Simulation summary

We ran DFT (r2SCAN) on BiSiAsO5 [P21] and found that its formation energy from the elements is -1.90 eV per atom.